First-principles data

the transition state of the gas-phase ligand exchange Ti(CH3)2Cp2 + AlH3 → TiH(CH3)2Cp + AlH2Cp, singlet path, step 2 of 2 by ωB97X-D3(BJ) => Al-C distance (bond that the reaction forms) 2.11 Å, Al-C Mayer bond order (bond that the reaction forms) 0.86